According to r²SCAN molecular dynamics, one impact of a neutral 15 eV Ar atom on rearranged form of amorphous Al2O3 with F (incident along the normal, aimed at a point 0.1 Å from the highest Al atom, on a line that passes 0.84 Å from F 1.3 Å above the top and 0.10 Å from Al at the top, slab at 0 K, depths below the host's highest atom, negative above it) (remark: one trajectory, not a mean; a learned potential made the glass) has a kinetic energy of the slab (at 267.2 fs) of 4.86 eV. According to r²SCAN molecular dynamics, one impact of a neutral 25 eV Ar atom on F-modified Si(100) (8.5 F nm⁻² added to the bare p(2×2) buckled-dimer reconstruction) (incidence: normal, impact parameters: 0.78 Å (F, 1.4 Å above origin) and 0.24 Å (Si, 0.1 Å below origin), slab temperature: 0 K, depth origin: topmost host atom, positive downward) (remark: one trajectory, not a mean) has a kinetic energy of the slab (at 487.1 fs) of 4.47 eV.